| Crystal | Space group | Case | Functional | Result | measured |
|---|---|---|---|---|---|
| monoclinic As₅Sc₆Te | No. 12 | - | r2SCAN | ρ_calc 5.02 g/cc; energy above the convex hull of competing phases 14 meV atom⁻¹; cohesive energy per atom 4.97 eV per atom; total DOS at the Fermi energy 0.20 per eV per atom | - |
| Nb6RuPd | Pm-3 | - | PBEsol | ρ_calc 9.47 g/cc; energy above the convex hull of competing phases 19 meV atom⁻¹; total DOS at the Fermi energy 0.86 per eV per atom | - |
| hexagonal Hg₂KPd₃ | No. 191 | - | r2SCAN | ρ_calc 9.92 g/cc; energy above the convex hull of competing phases -10 meV atom⁻¹; cohesive energy per atom 2.62 eV per atom; total DOS at the Fermi energy 0.25 per eV per atom | - |
| orthorhombic GeSc₂ | No. 62 | - | r2SCAN | ρ_calc 4.47 g/cc; energy above the convex hull of competing phases 81 meV atom⁻¹; cohesive energy per atom 4.71 eV per atom; total DOS at the Fermi energy 0.44 per eV per atom | - |
| antiperovskite InNSc₃ | - | - | r2SCAN | ρ_calc 4.95 g/cc; energy above the convex hull of competing phases -113 meV atom⁻¹; cohesive energy per atom 5.13 eV per atom; total DOS at the Fermi energy 0.47 per eV per atom | - |
| Ni4Nb2O9 | Pbcn | - | PBEsol | ρ_calc 6.11 g/cc; energy above the convex hull of competing phases 130 meV atom⁻¹ | - |
| tetragonal Be₁₆CGa₁₆Ir₂₈Os₄ | No. 107 | non-spin-polarized | r2SCAN | ρ_calc 15.31 g/cc; cohesive energy per atom 5.74 eV per atom; total DOS at the Fermi energy 0.24 per eV per atom | - |
| Y2Ru2O7 | Fd-3m | - | r2SCAN | ρ_calc 6.25 g/cc; energy above the convex hull of competing phases -19 meV atom⁻¹; cohesive energy per atom 6.16 eV per atom | - |
| orthorhombic Mg₂Zn | No. 63 | - | r2SCAN | ρ_calc 3.31 g/cc; energy above the convex hull of competing phases 48 meV atom⁻¹; cohesive energy per atom 1.67 eV per atom; total DOS at the Fermi energy 0.30 per eV per atom | - |
| wurtzite MgTe | P63mc | - | r²SCAN+rVV10 | ρ_calc 3.77 g/cc; energy above the convex hull of competing phases -493 meV atom⁻¹; cohesive energy per atom 3.19 eV per atom | density = 3.85 g/cm³ (wurtzite); MgTe (phase not stated): cohesive energy = 132 kcal/mol (four-coordinate structure) |
| Na2InAlS4 | I-4 | - | r²SCAN+rVV10 | ρ_calc 2.75 g/cc; energy above the convex hull of competing phases 37 meV atom⁻¹; cohesive energy per atom 3.85 eV per atom | - |
| monoclinic Hg₂O₇W₂ | No. 13 | - | r2SCAN | ρ_calc 8.78 g/cc; energy above the convex hull of competing phases 0 meV atom⁻¹; cohesive energy per atom 5.13 eV per atom | - |
| monoclinic monocalcium aluminate | No. 11 | - | r2SCAN | ρ_calc 3.63 g/cc; energy above the convex hull of competing phases -11 meV atom⁻¹; cohesive energy per atom 6.27 eV per atom | CaAl2O4 (P21/c): density = 2.98 g/cm³ (printed as relative density) |
| La2Pt4ZnSi3 | P-4m2 | - | r²SCAN+rVV10 | ρ_calc 10.96 g/cc; energy above the convex hull of competing phases -11 meV atom⁻¹; cohesive energy per atom 6.03 eV per atom; total DOS at the Fermi energy 0.49 per eV per atom | - |
| C16 Zr2Ni | I4/mcm | - | r²SCAN+rVV10 | ρ_calc 7.37 g/cc; energy above the convex hull of competing phases -4 meV atom⁻¹; cohesive energy per atom 5.93 eV per atom; total DOS at the Fermi energy 0.94 per eV per atom | density = 7.234 g/cm³ (single crystal, 293 K) |
| monoclinic In₂Rb₄S₅ | No. 5 | - | r2SCAN | ρ_calc 3.34 g/cc; energy above the convex hull of competing phases 98 meV atom⁻¹; cohesive energy per atom 3.19 eV per atom | - |